Simulation summary

Compound; Theory; Remark; Result
Re monomer on Re(0001); PBEsol; the same calculation in r2SCAN+rVV10 missed its lab check on barriers; hopping diffusion barrier in the easiest direction 0.503 eV
single aluminum adatom on a bare TiN(100) surface; RPBE; "the same calculation in r2SCAN+rVV10 missed its lab check on barriers; the program warned about an electronic state"; hopping diffusion barrier in the easiest direction 0.524 eV
isolated W adatom on Mo(110) whose top layer contains Ni at a fraction of 1/4; r²SCAN+rVV10; "not checked against measurements; the added element's arrangement is assumed"; "hopping diffusion barrier in the easiest direction 1.327 eV; barrier for exchange with a surface atom 1.153 eV"
a single Mo adatom on Ta(110) with Mg in a quarter of its top layer; RPBE; "not checked against measurements; the adatom is metastable, as it's lower once it enters or rearranges the surface; the added element's arrangement is assumed"; "hopping diffusion barrier in the easiest direction 1.654 eV; barrier for exchange with a surface atom 0.767 eV"
isolated Cu adatom on Ru(0001) whose top layer contains Ti at a fraction of 1/4; RPBE; "not checked against measurements; the added element's arrangement is assumed"; hopping diffusion barrier in the easiest direction 0.344 eV
Pd monomer on Cu(111); r²SCAN+rVV10; this method missed its lab check on barriers; hopping diffusion barrier in the easiest direction 0.045 eV
single C adatom supported on a WSe₂ monolayer sheet; r²SCAN+rVV10; "this method missed its lab check on barriers; the adatom is metastable, as it's lower once it enters or rearranges the surface; it may sink or react before it hops"; hopping diffusion barrier in the easiest direction 2.750 eV
a single Bi adatom on Ag(111); PBEsol; the same calculation in r2SCAN+rVV10 missed its lab check on barriers; hopping diffusion barrier in the easiest direction 0.062 eV
a single Ru adatom on W(110) with Pb in a quarter of its top layer; r²SCAN+rVV10; "not checked against measurements; the adatom is metastable, as it's lower once it enters or rearranges the surface; the added element's arrangement is assumed"; "hopping diffusion barrier in the easiest direction 1.552 eV; barrier for exchange with a surface atom 1.232 eV"
a single Ir adatom on Ir(111) under 1.5% of biaxial tension; RPBE; not checked against measurements; hopping diffusion barrier in the easiest direction 0.503 eV
H monomer on Rh(111); PBEsol; the same calculation in r2SCAN+rVV10 missed its lab check on barriers; hopping diffusion barrier in the easiest direction 0.121 eV
single cobalt adatom on cobalt (0001) with silicon on a quarter of the top-layer lattice sites; RPBE; "not checked against measurements; the added element's arrangement is assumed"; hopping diffusion barrier in the easiest direction 0.128 eV
Mo monomer on Nb(100); r²SCAN+rVV10; this method missed its lab check on barriers; hopping diffusion barrier in the easiest direction 1.219 eV
single Zn adatom supported on a MoS₂ monolayer sheet; rev-vdW-DF2; the same calculation in r2SCAN+rVV10 missed its lab check on barriers; hopping diffusion barrier in the easiest direction 0.010 eV
one copper atom adsorbed on a graphene sheet; PBEsol; the same calculation in r2SCAN+rVV10 missed its lab check on barriers; hopping diffusion barrier in the easiest direction 0.013 eV
single copper adatom on a bare RuAl(110) surface; RPBE; the same calculation in r2SCAN+rVV10 missed its lab check on barriers; hopping diffusion barrier in the easiest direction 0.321 eV